Computed values

[vdW-DF-cx] GeBi4STe6 (P-3m1), Cl substituting for Te (site 3 of 3), 1 in 18 (remark: doubtful: it includes the strain energy of another functional's geometry): energy of substitution = -0.27 eV
[r²SCAN] MgHg6Te7 (Cm), Se substituting for Te (site 7 of 7), 1 in 21: energy of substitution = -0.05 eV
[r2SCAN+rVV10] Sc2GeS (R-3m), N substituting for S, 1 in 7 (remark: doubtful: it includes the strain energy of another functional's geometry): energy of substitution = 1.91 eV
[r2SCAN+SOC] BaAlGe (P63/mmc, hexagonal), La atom occupying a Ba lattice site (LaBa) (site 1 of 2), 1 in 16 (remark: doubtful: it includes the strain energy of another functional's geometry): energy of substitution = -0.30 eV
[GGA-PBEsol] lautite (CuAsS) (Pnma), Cl substituting for S, 1 in 8: energy of substitution = 0.41 eV
[r²SCAN] In5AlAs2Sb4 (Pm, monoclinic), Pb atom occupying an In lattice site (PbIn) (site 1 of 5), 1 in 10: energy of substitution = 1.09 eV
[r²SCAN] Sr2GeS4 (P21/m), Pb substituting for Sr (site 2 of 2), 1 in 8: energy of substitution = 3.76 eV
[MS1] Sc3PtGa2Al3 (P-62m, hexagonal), Zr atom occupying a Sc lattice site (ZrSc), 1 in 9 (remark: doubtful: it includes the strain energy of another functional's geometry): energy of substitution = 0.15 eV